LDA run on K2SeO (P63mc, hexagonal), ε_[0001] = -0.8%, uniaxial finished: lattice constant a = 4.647 Å, lattice constant c = 9.689 Å, density = 3.174 g/cm³, mean distance to the nearest neighbour = 2.351 Å, shortest distance from K to its first shell of neighbours = 2.728 Å, longest distance from K to its first shell of neighbours = 3.473 Å
PBEsol run on ZnMgPI (P3m1, trigonal) finished: hole mass (harmonic mean over directions) = 0.506 m_e